Simulation summary

the (001) NbW surface (P4/nmm) (film thickness 6.5 Å) was studied in r2SCAN+SOC, where its surface energy equals 3.08 J/m2.
Within r2SCAN+SOC, L12 TiPt3 (Pm-3m) is found to have a density of states within about 0.4 eV of the Fermi level of 0.660 states/eV per atom.